Calculated properties

SrAg3AuSb2 (#160); DFT-LDA (remark: doubtful: it includes the strain energy of another functional's geometry); ΔHf -0.31 eV atom⁻¹
MoSTe (#160), biaxially strained by +2.4% in the (0001) plane; GW (G0W0@PBEsol); computed smallest direct gap 1.603 eV